First-principles data

Q: What does r²SCAN with HSE06 band edges give for substitutional antimony on the aluminum site in Al₇BN₈ [Cm] (Wyckoff site 4b, x = 0.34, y = 0.24, z = 0.17, growth conditions minimizing the defect formation energy)?
A: The defect formation energy at the valence band maximum (q = +2) is -1.32 eV, the defect formation energy at the valence band maximum (q = +1) is 1.45 eV, the defect formation energy at the valence band maximum (q = 0) is 4.42 eV, the defect formation energy at the valence band maximum (q = -1) is 9.16 eV, the defect formation energy at the valence band maximum (q = -2) is 13.51 eV and the defect formation energy at the valence band maximum (q = -3) is 19.00 eV.